## orthorhombic Ba2GaSb2 (barium gallium antimonide) (No. 36)
PET-MAD-S 1.6 (machine-learned potential) results
incompressibility: 31 GPa

## monoclinic InGa3P2Sb2 (No. 9)
PET-OMat-S (machine-learned potential) results
incompressibility: 52 GPa

## orthorhombic Pd6AuCu2Sn3 intermetallic (No. 47)
DFT-PBEsol results
incompressibility: 167 GPa

## Ba2Mg6Si2Ge (Imm2)
PET-OMat-S (machine-learned potential) results
incompressibility: 40 GPa